amorphous Al2O3 surface with an OH density of 7.2 nm⁻², reaction [C2H5O]* + MoOCl4 → Cl* + [C2H5O]MoOCl3 at a full inhibitor layer of ethanol (bound by EtOH + OH* → C2H5O* + H2O; 5.4 per nm²), less one molecule per cell,, 1.11 nm² cell by r2SCAN+rVV10 (remark: an unconfirmed saddle; one patch of a glass that a learned potential made; the slab has a lower form) → Bader charge on the reacting Al atom in the transition state 2.59 e, Bader charge on the reacting O atom in the transition state -1.37 e, Bader charge on the reacting Mo atom in the transition state 2.35 e, Bader charge on the reacting Cl atom in the transition state -0.60 e